Computed values

Within DFT-r2SCAN, Ni₄VMg₃ (R3̄m, no. 166) is found to have a mean atomic volume of 13.1 Å^3/atom.